{"formula": "amorphous SiO2 with 4.1×10¹⁴ OH/cm²", "case": "reaction O-H* + MoCl5 → O-MoCl4* + HCl at a full inhibitor layer of trimethoxy(propyl)silane (bound by Si(nPr)(OMe)3 + H* → SiC5H13O2* + CH4O; 2.8 per nm²), less one molecule per cell,, A = 1.45 nm², P = 10 Pa", "xc": "transition-state theory on rev-vdW-DF2//r²SCAN+rVV10", "remark": "not checked against measurements; one patch of a glass that a learned potential made; the slab has a lower form; with estimated vibrations", "Arrhenius activation energy of the reaction from the adsorbed state at 400 °C [eV]": 1.06, "log10 of the rate constant from the adsorbed state in s⁻¹ at 400 °C": 5.3, "decadic logarithm of the reverse reaction rate constant, k in s⁻¹, at 400 °C": 9.4, "−k_B d ln k_des/d(1/T) of the gaseous product at 400 °C [eV]": 0.17, "log10[k_des(product) (s⁻¹)] at 400 °C": 13.1, "decadic logarithm of the reaction probability per incident molecule at 400 °C": -5.7}